Simulation summary

Ac3WO7 (#63) was studied in r2SCAN+U, where its number of electrons in occupied 6d states per Ac atom equals 1.0, its band center ε_6d − E_VBM of occupied Ac states equals -3.91 eV, its number of electrons in occupied 5f states per Ac atom equals 0.4, its band center ε_5f − E_VBM of occupied Ac states equals -3.22 eV, its number of electrons in occupied 5d states per W atom equals 3.2 and its band center ε_5d − E_VBM of occupied W states equals -4.73 eV.
Within r2SCAN meta-GGA, TaMnFeSi (#216) is found to have an energy separation ΔE to the next valence band of 0.00 eV.
Within HSE06 hybrid DFT, K7CaLu2B15O30 (#155) is found to have a theoretical band gap of 6.20 eV.
Within r2SCAN+rVV10, La4AsS2 (Cmcm) is found to have a number of electrons in occupied 4p states per As atom of 3.7, a centre of gravity of the occupied As 4p states with respect to the Fermi energy of -2.78 eV, a number of electrons in occupied 3p states per S atom of 4.4 and a centre of gravity of the occupied S 3p states with respect to the Fermi energy of -4.64 eV.